Computed values

Within LDA, the (11-20) surface of NaSe (P63/mmc) (11.6 Å film) is found to have an ionization potential of 4.34 eV.

Within HSE06, HfSc2Pt2Ag3 (No. 38) is found to have a calculated band gap of 0.00 eV.

The (110) surface of RhPdZnGa (P4mm) (12.9 Å film) was studied in PBEsol, where its density of states within about 0.2 eV of the Fermi level equals 0.295 states/eV per atom.

Within r2SCAN, a (100)-oriented K2CdSnS4 surface (No. 82) (10.9 Å slab) is found to have an electron affinity of 3.75 eV.

Within r²SCAN+SOC, an Au-for-Pd substitution (12-fold site) in ZrPd7As2 (No. 69) (1 in every 21 substituted) is found to have a density of states within about 0.4 eV of the Fermi level of 0.437 states/eV per atom.

A Hf-for-Nb substitution in Ca2LaNbO6 (No. 146) (1 in every 4 substituted) was studied in rev-vdW-DF2, where its net spin moment of the cell equals 0.999 μB and its largest spin moment on one atom equals 0.134 μB.

YTiF6 (No. 225) was studied in r2SCAN, where its volume equals 17.7 Å³ per atom.

A neutral Y-on-In antisite defect in a sheet of YInI6 (supercell size: 32 atoms) was studied in r2SCAN, where its electron affinity equals 4.58 eV.